α-cristobalite SiO2(101) with 4.9 single silanols per nm², Co atom (in a molecule with no bond to the surface; bonded to 5 C and Co; one of 2 alike) of intact adsorbed dicobalt hexacarbonyl tert-butylacetylene, coverage 0.61 per nm² / r²SCAN ΔSCF on r²SCAN+rVV10 geometries (remark: not checked against measurements; less sure for a transition metal in a compound) / core-level Co 2p3/2 binding-energy shift (relative to Co bonded to 5 C and Co in gaseous CCTBA): -0.34 eV / initial-state part of the Co 2p3/2 shift (relative to Co bonded to 5 C and Co in gaseous CCTBA): 0.21 eV / final-state (screening) part of the Co 2p3/2 shift (relative to Co bonded to 5 C and Co in gaseous CCTBA): -0.55 eV
wurtzite AlN (P63mc), O on N's site next to Zn on Al's site, charge +1, spin 1/2, about Cs symmetry, nucleus: N with 4 Al at 1.88 to 1.90 Å, 2.96 Å from the atom with the most spin / HSE06 / a$_{iso}$(¹⁴N): 2.12 MHz / nitrogen-14 anisotropic hyperfine parameter (A∥ − a)/2: 2.67 MHz / ¹⁴N nuclear quadrupole coupling constant: 0.37 MHz / quadrupolar asymmetry parameter η$_{Q}$: 0.06 / net unpaired spin inside the atomic Voronoi polyhedron: 0.047 electrons / s-projected spin magnetization within the atom's PAW sphere: 0.001 electrons
ruthenium metal (Ru) (#194), ordered alloy with rhenium at a site fraction x = 1/16 on the ruthenium sublattice, cell formula Ru$_{15}$Re, SG P$\bar{6}$m2, charge 0, tensile axis [0001], other σ$_{ij}$ = 0 / r2SCAN / dilatation at 10.5% applied strain in tension: 6.7 % / dilatation at 11.1% applied strain in tension: 7.0 % / dilatation at 11.4% applied strain in tension: 7.2 % / dilatation at 11.8% applied strain in tension: 7.4 % / dilatation at 12.5% applied strain in tension: 7.8 % / dilatation at 15% applied strain in tension: 9.2 %
addition channel of the gas-phase MoOCl$_{4}$ + HF reaction leading to Mo(OH)Cl$_{4}$F / r²SCAN-D4//ωB97X-D3(BJ) (remark: not checked against measurements) / enthalpy change of the reaction at 298 K: 26.8 kJ mol⁻¹
hexagonal boron nitride, N on the B site adjacent to Si on the B site (N$_\text{B}$–Si$_\text{B}$), expt. lattice, Q = +1 / r2SCAN (remark: such values missed their lab check) / initial-state shift in N 1s core-electron binding energy (ΔCEBE) from its perfect-crystal value, for a single atom 0.8 Å from the defect center: 2.07 eV / initial-state shift in N 1s core-electron binding energy (ΔCEBE) from its perfect-crystal value, for a single atom 1.4 Å from the defect center: 4.83 eV / initial-state shift in N 1s core-electron binding energy (ΔCEBE) from its perfect-crystal value, for a single atom 1.9 Å from the defect center: 2.30 eV / initial-state shift in N 1s core-electron binding energy (ΔCEBE) from its perfect-crystal value, for a single atom 2.0 Å from the defect center: 0.88 eV / initial-state shift in N 1s core-electron binding energy (ΔCEBE) from its perfect-crystal value, for a single atom 2.6 Å from the defect center: 2.03 eV / initial-state shift in N 1s core-electron binding energy (ΔCEBE) from its perfect-crystal value, for a single atom 2.7 Å from the defect center: 0.88 eV
Rh(Me-amd)(CO)2 adsorbed on Rh(111) precovered with 23.5 B per nm², 1.57 nm² cell, Me-amd: N,N'-dimethylacetamidinate / rev-vdW-DF2 (remark: the surface itself rearranges; an adsorbed state may be short-lived; the layer has a lower arrangement that the search missed; the search may have missed a lower arrangement of the layer) / net QTAIM charge on the adsorbate: -2.69 e / change in work function due to adsorption: -0.61 eV
Ge(100)-(2×1):Cl with one Cl per dimer Ge atom, recoil ejection of GeCl from the surface, θ = 25° from the outward normal, φ random over open azimuths, GeCl kicked as a whole, 3 Ge-Ge surface bonds, Ge 2.03 Å beneath the highest atom, 1.28 nm² cell, T = 0 K / r2SCAN (remark: on a coarse k-mesh that may miss the band edges) / theoretical energy gap of the slab prior to the recoil event: 1.35 eV
ZrCl$_{4}$ adsorption on TiN(111) carrying a complete F overlayer in the positions of the next N plane, adsorbed without dissociation, 1.08/nm² / rev-vdW-DF2 (remark: not checked against measurements; an idealized termination; at best metastable, as a reacted form is lower in r2SCAN+rVV10) / E$_{ads}$ (negative for stable adsorption): -0.35 eV
C (Fd-3m), Al on C's site next to Be on C's site, in its lowest form at each charge / DD-r²SCAN / lowest eigenvalue of the elastic dipole tensor in charge state +1, with the Fermi level at the VBM (positive for lattice expansion): 11.6 eV / middle principal elastic dipole moment at charge +1, Fermi level at VBM (sign convention: positive expands the crystal): 35.3 eV / elastic dipole tensor, max. principal value (q = +1, E$_{F}$ at VBM, > 0 for expansion): 35.3 eV
magnesia (MgO) (#225), Na on the Mg site adjacent to Ti on the Mg site (Na$_\text{Mg}$–Ti$_\text{Mg}$), ground-state configuration in each charge state / DD-r²SCAN (remark: not checked against measurements) / ΔV$_{rel}$ (q = +1, E$_{F}$ = E$_{V}$): 5.3 Å3 / relaxation volume (charge state +1, electron reservoir at the CBM): 15.6 Å3 / lowest (most negative or least positive) strain derivative of the formation energy among defect orientations, (001) biaxial tension, charge state +1, Fermi level at the valence band maximum: -88 meV/% / largest (most positive) strain derivative of the formation energy among defect orientations, (001) biaxial tension, charge state +1, Fermi level at the valence band maximum: -74 meV/% / minimum ∂E$_{form}$/∂ε over orientations, uniaxial tension along [110] with lateral relaxation, charge state +1, Fermi level at E$_{v}$: -46 meV/% / max. dE_f/dε over orientations (uniaxial stress ∥ [110], tensile ε > 0, q = +1, E$_{F}$ = E$_{VBM}$): -23 meV/%
antipolar orthorhombic (Pbca) Hf$_{0.5}$Zr$_{0.5}$O$_{2}$ doped with 6.25 cat.% Ca, charge-compensated by oxygen vacancies on 3.12% of the O sites, in-plane cell vectors of the polar phase's (111) plane scaled by +2% biaxial strain, own orientation of lowest energy, one special quasi-random Hf$_{15}$Zr$_{15}$Ca$_{2}$O$_{62}$ cell / r²SCAN+rVV10 / ECN of Ca: 5.9 / average length of bonds to Ca: 2.340 Å / ECN of Hf: 6.6 / average length of bonds to Hf: 2.136 Å / ECN of Zr: 6.5 / average length of bonds to Zr: 2.156 Å
wurtzite ZnO (P63mc), Mg on Zn's site next to interstitial Li, charge +1, Cs symmetry, local vibrational mode: the 3rd highest of 5, in a phonon gap / r2SCAN / kinetic energy distribution (KED) fraction for the Mg atom in the defect: 0.39 / kinetic energy distribution (KED) fraction for the more strongly contributing of 2 O atoms located 1.96 Å from the defect Mg: 0.10 / normalised kinetic energy distribution (KED) weight of the Zn atom contributing more to the mode out of 2 nearby: 0.09 / proportion of the vibrational mode's kinetic energy carried by an O neighbour 1.96 Å away from the Mg of the defect (lesser share of 2 such neighbours): 0.08 / fractional contribution of a nearby zinc atom to the kinetic energy of the mode (lesser of 2 such contributions): 0.07 / angle of the mode eigenvector to the crystallographic c axis at the defect's magnesium atom: 86 deg
bixbyite indium(III) oxide (#206), Mg on the In site adjacent to Mg on the In site (Mg$_\text{In}$–Mg$_\text{In}$), charge -1, spin 1/2, on the In site with 6 O at a mean 2.18 Å and the In site with 6 O at a mean 2.19 Å, about C1 symmetry, nucleus: O with 3 In at 2.14 to 2.20 Å and 1 Mg at 2.18 Å, 2.8 Å from the atom with the most spin / HSE06 (remark: this charge is never the stable one) / site-projected net spin of p character (PAW sphere): 0.036 electrons
gas-phase ion-pair formation e⁻ + Si(NH2)(NMe2) → Si(NH2)⁻ + NMe2⁺ (rearranged) + e⁻ / PBE0-D3(BJ)//ωB97X-D3(BJ) (remark: not checked against measurements; a ground state's spin is unsure) / E$_{th}$ (thermochemical, 0 K): 9.37 eV
a shorted capacitor of polar (Pca21) ZrO2 (001) between RuAl(110) electrodes, 8 cation planes thick, CsCl-type RuAl strained to fit the film, abrupt single-domain model, polarization counted from cubic fluorite, polarized from bottom to top, with one O moved from the film's outermost layer into the electrode at the bottom interface, one per 80 Å², neutral cell, planes counted from the interface that the polarization points away from / r²SCAN+rVV10 (remark: not checked against measurements) / Bader charge averaged over the cations in cation plane 1: 2.47 e / Bader charge averaged over the cations in cation plane 2: 2.68 e / Bader charge averaged over the cations in cation plane 3: 2.68 e / Bader charge averaged over the cations in cation plane 4: 2.68 e / Bader charge averaged over the cations in cation plane 5: 2.68 e / Bader charge averaged over the cations in cation plane 6: 2.68 e
pentatitanium trisilicide (Ti$_{5}$Si$_{3}$) (#193), Cr on the Si site (Cr$_\text{Si}$), chemical potentials bounded by the elemental phases or spontaneous vacancy formation, competing compounds not considered / r2SCAN (remark: not checked against measurements) / solution energy of Cr under Ti-rich conditions, relative to bulk Cr: 1.07 eV / solution energy of Cr under Si-rich conditions, relative to bulk Cr: 3.24 eV
initial complex formed between Pt(CH$_{3}$)$_{2}$(CO)$_{2}$ and SiF$_{2}$ in the gas phase en route to the insertion product Pt(SiF$_{2}$CH$_{3}$)(CH$_{3}$)(CO)$_{2}$, total electron spin 0 / ωB97X-D3(BJ) / entropy relative to the separated reactants at 298 K and 1 bar: -152.5 J/(mol K) / Hirshfeld fragment charge (first reactant): 0.23 e
interstitial hydrogen in low-density amorphous InGaZnO$_{4}$ (4.75 g/cm³), 168-atom model no. 4 / HSE06 (relaxed in HSE06) + transition-state theory with r²SCAN prefactors (remark: a learned potential made the glass; the activation energy is too high, to judge by measurements) / log10 of the defect diffusion coefficient in cm²/s at 100 °C, with the Fermi level at the CBM and trapping at charge -1: -16.0 / log10 of the defect diffusion coefficient in cm²/s at 200 °C, with the Fermi level at the CBM and trapping at charge -1: -13.0 / log10 of the defect diffusion coefficient in cm²/s at 300 °C, with the Fermi level at the CBM and trapping at charge -1: -11.0 / log10 of the defect diffusion coefficient in cm²/s at 400 °C, with the Fermi level at the CBM and trapping at charge -1: -9.7
amorphous mixed oxide of indium, gallium and zinc in the atomic proportions 5:1:3, O atom (bonded to 3 In; 2.87 Å from the defect) at an O vacancy holding one H (charge +1; as H on metal; the missing O was bonded to 2 In and 2 Zn; nearest metals In at 1.9 Å, Zn at 2.0 Å, Zn at 2.4 Å, In at 2.6 Å and Ga at 3.5 Å) / r2SCAN (remark: such values missed their lab check; a learned potential made the glass) / C_Q(¹⁷O): 5.03 MHz / η$_{Q}$: 0.21
hydroxylated monoclinic HfO2(001), with 7.6 bridging OH per nm², then modified (OH replaced by Cl: 5.7 per nm²), recoil ejection of HfCl from the surface, outward-normal kick to the whole HfCl group incl. shared ligands, 4 Hf-O, 1 Hf-Cl and 1 Cl-Hf bonds to the surface, Hf 2.52 Å below the highest atom, 1.06 nm² cell, 0 K, one trajectory, 13.77 eV recoil, departing fragment = kicked atoms plus ligands that stayed on them, minus any that broke away / r²SCAN molecular dynamics (remark: may be off, as the trajectory didn't conserve energy well) / F$_{restore}$ on the departing fragment, t = 14.8 fs: 5.75 eV/Å / F$_{restore}$ on the departing fragment, t = 31.3 fs: 6.10 eV/Å / F$_{restore}$ on the departing fragment, t = 50.8 fs: 4.98 eV/Å / F$_{restore}$ on the departing fragment, t = 74.8 fs: 4.28 eV/Å / F$_{restore}$ on the departing fragment, t = 106.3 fs: 2.66 eV/Å / F$_{restore}$ on the departing fragment, t = 152.8 fs: 3.01 eV/Å
gallium zinc oxide (amorphous, 5 Ga per 1 Zn), Ga atom (bonded to 4 O; to 5 O without the defect; 3.30 Å from the defect) at an O vacancy holding one H (charge -1; as H on metal; the missing O was bonded to 2 Ga and 2 Zn; nearest metals Zn at 1.6 Å, Ga at 1.8 Å, Ga at 2.1 Å, Zn at 2.2 Å and Ga at 3.2 Å) / HSE06 on r²SCAN geometries (remark: such values missed their lab check; a learned potential made the glass; metals trap two of the electrons) / ⁷¹Ga C_Q: -21.9 MHz
ZrO$_{2}$($\bar{1}$11) (monoclinic, clean surface), F atom (in F3S; bonded to S) of reacted SF4 (split into F3S (on O and Zr) and F (on Zr)), adsorbed at an areal density of 0.75/nm² / r²SCAN ΔSCF on r²SCAN+rVV10 geometries (remark: its lab check passed, but had no case like this; other products may be lower) / E$_{B}$(F 1s) (adsorbate-free surface E$_{vac}$ = 0, calibrated to one experimental line): 692.70 eV
CaF$_{2}$(111), ligand transfer F* + Hacac → acac* + HF, which hands acac to a top Ca atom (originally bonded to 7 F), surface unit cell of 1.52 nm² / transition-state theory on ωB97M-V//r²SCAN+rVV10 (remark: r2SCAN+rVV10 missed its lab check on barriers; a lower path may exist; the products lie above the transition state) / common logarithm of the reaction frequency per free site in s⁻¹ at 150 °C, gas supplied at 1 Torr: 0.1 / common logarithm of the reaction frequency per free site in s⁻¹ at 250 °C, gas supplied at 1 Torr: 0.0 / common logarithm of the reaction frequency per free site in s⁻¹ at 350 °C, gas supplied at 1 Torr: -0.1 / log10 of the surface reaction rate constant in s⁻¹ at 150 °C, from the adsorbed state: 3.4 / log10 of the surface reaction rate constant in s⁻¹ at 250 °C, from the adsorbed state: 5.1 / log10 of the surface reaction rate constant in s⁻¹ at 350 °C, from the adsorbed state: 6.3
4H-silicon carbide (#186), Sc on the Si site adjacent to the C self-interstitial (Sc$_\text{Si}$–C$_\text{i}$), 4H polytype, charge -2, spin 1/2, on the quasi-cubic site of Si, about Cs symmetry, nucleus: Sc with 5 C at 2.09 to 2.17 Å, part of the defect, 2.09 Å from the atom with the most spin / DD-PBE0 on HSE06 geometries (remark: transition-metal guests' couplings missed their lab check) / isotropic ⁴⁵Sc hyperfine coupling constant A$_{iso}$: -14.7 MHz / axial ⁴⁵Sc HFC parameter b (A$_{∥}$ = A$_{iso}$ + 2b): 19.6 MHz